Simulation summary

When PtNi7Ge2Si6 in Pm (-1.2% biaxial strain in the (010) plane) is calculated with PBEsol, the density of states within about 0.4 eV of the Fermi level is 0.279 states/eV per atom, the energy relative to the unstrained cell is 2.023 meV/atom and the mean in-plane stress, positive in tension is -1.729 GPa.